polar orthorhombic (Pca21) HfO2 with Ti on 6.25% of the cation sites ((111) film at -2% biaxial strain, one quasi-random Hf30Ti2O64 cell, uniform polarization reversal with the polar and spacer layers swapping roles) was studied in DFT (PBEsol) (remark: the same calculation in r2SCAN+rVV10 missed its lab check; real films switch at far lower fields), where its forward intrinsic coercive field (maximum-slope estimate from the switching path) equals 13.2 MV/cm and its Ec,int from the path's maximum slope, backward direction equals 11.2 MV/cm.

Within r2SCAN+rVV10, Sn-alloyed polar Pca2₁ Hf₀.₅Zr₀.₅O₂ with Sn on 6.25% of cation sites ((111) film at +2% biaxial strain, one quasi-random Hf15Zr15Sn2O64 cell, uniform polarization reversal through the tetragonal structure) (remark: this method missed its lab check; real films switch at far lower fields) is found to have a forward intrinsic coercive field (maximum-slope estimate from the switching path) of 10.5 MV/cm and an Ec,int from the path's maximum slope, backward direction of 10.9 MV/cm.

the polar Pca2₁ phase of Hf₀.₅Zr₀.₅O₂ with 6.25 cat.% Ho and compensating vacancies on 1.56% of O sites (stress-free, one quasi-random Hf15Zr15Ho2O63 cell, uniform polarization reversal through the tetragonal structure) was studied in r2SCAN meta-GGA (remark: the same calculation in r2SCAN+rVV10 missed its lab check; real films switch at far lower fields), where its forward intrinsic coercive field (maximum-slope estimate from the switching path) equals 11.3 MV/cm and its Ec,int from the path's maximum slope, backward direction equals 8.5 MV/cm.

polar orthorhombic (Pca21) HfO2 with La on 6.25% of the cation sites and compensating vacancies on 1.56% of the O sites ((111) film at -3% biaxial strain, one quasi-random Hf30La2O63 cell, uniform polarization reversal with oxygen crossing the cation planes, through Pbcm) was studied in r2SCAN+rVV10 (remark: this method missed its lab check; real films switch at far lower fields), where its forward intrinsic coercive field (maximum-slope estimate from the switching path) equals 14.1 MV/cm and its Ec,int from the path's maximum slope, backward direction equals 15.8 MV/cm.

Within r2SCAN meta-GGA, polar orthorhombic Hf₀.₅Zr₀.₅O₂ (space group Pca2₁) ((011) film at 0% biaxial strain, one quasi-random Hf16Zr16O64 cell, uniform polarization reversal through the tetragonal structure) (remark: the same calculation in r2SCAN+rVV10 missed its lab check; real films switch at far lower fields) is found to have a forward intrinsic coercive field (maximum-slope estimate from the switching path) of 14.1 MV/cm and an Ec,int from the path's maximum slope, backward direction of 14.0 MV/cm.

Within r2SCAN+rVV10, cation-codoped polar orthorhombic HfO₂ containing La (3.12% of cation sites) and V (3.12% of cation sites) (stress-free, one quasi-random Hf30LaVO64 cell, uniform polarization reversal with oxygen crossing the cation planes, through Pbcm) (remark: this method missed its lab check; real films switch at far lower fields) is found to have a forward intrinsic coercive field (maximum-slope estimate from the switching path) of 16.3 MV/cm and an Ec,int from the path's maximum slope, backward direction of 15.0 MV/cm.

wurtzite AlN with Fe on 8.33% of the cation sites (stress-free, one quasi-random Al44Fe4N48 cell, uniform polarization reversal through the layered hexagonal structure) was studied in r2SCAN meta-GGA (remark: the same calculation in r2SCAN+rVV10 missed its lab check; an electronic state is unsure; real films switch at far lower fields), where its forward intrinsic coercive field (maximum-slope estimate from the switching path) equals 31.2 MV/cm and its Ec,int from the path's maximum slope, backward direction equals 31.2 MV/cm.

the polar Pca2₁ phase of HfO₂ with 6.25 cat.% Tb and compensating vacancies on 1.56% of O sites (stress-free, one quasi-random Hf30Tb2O63 cell, uniform polarization reversal through the tetragonal structure) was studied in DFT-LDA (remark: the same calculation in r2SCAN+rVV10 missed its lab check; the tetragonal structure is distorted; real films switch at far lower fields), where its forward intrinsic coercive field (maximum-slope estimate from the switching path) equals 15.4 MV/cm and its Ec,int from the path's maximum slope, backward direction equals 11.7 MV/cm.

Within r2SCAN+rVV10, the polar Pca2₁ phase of Hf₀.₅Zr₀.₅O₂ with 3.12 cat.% Mg and compensating vacancies on 1.56% of O sites ((001) film at +3% biaxial strain, one quasi-random Zr16Hf15MgO63 cell, uniform polarization reversal with the polar and spacer layers swapping roles) (remark: this method missed its lab check; the path passes a structure below both polar states; real films switch at far lower fields) is found to have a forward intrinsic coercive field (maximum-slope estimate from the switching path) of 38.4 MV/cm and an Ec,int from the path's maximum slope, backward direction of 25.3 MV/cm.

Within r2SCAN+rVV10, the polar Pca2₁ phase of HfO₂ with 6.25 cat.% Sr and compensating vacancies on 3.12% of O sites ((001) film at -2% biaxial strain, one quasi-random Hf30Sr2O62 cell, uniform polarization reversal with the polar and spacer layers swapping roles) (remark: this method missed its lab check; real films switch at far lower fields) is found to have a forward intrinsic coercive field (maximum-slope estimate from the switching path) of 10.5 MV/cm and an Ec,int from the path's maximum slope, backward direction of 4.1 MV/cm.

Within DFT (PBEsol), polar orthorhombic (Pca21) Hf0.5Zr0.5O2 with Ca on 6.25% of the cation sites and compensating vacancies on 3.12% of the O sites ((001) film at +2% biaxial strain, one quasi-random Hf15Zr15Ca2O62 cell, uniform polarization reversal with oxygen crossing the cation planes, through Pbcm) (remark: the same calculation in r2SCAN+rVV10 missed its lab check; real films switch at far lower fields) is found to have a forward intrinsic coercive field (maximum-slope estimate from the switching path) of 17.4 MV/cm and an Ec,int from the path's maximum slope, backward direction of 17.3 MV/cm.

Within DFT (PBEsol), the polar Pca2₁ phase of ZrO₂ with 6.25 cat.% Er and compensating vacancies on 1.56% of O sites ((001) film at 0% biaxial strain, one quasi-random Zr30Er2O63 cell, uniform polarization reversal with oxygen crossing the cation planes, through Pbcm) (remark: the same calculation in r2SCAN+rVV10 missed its lab check; real films switch at far lower fields) is found to have a forward intrinsic coercive field (maximum-slope estimate from the switching path) of 15.8 MV/cm and an Ec,int from the path's maximum slope, backward direction of 15.1 MV/cm.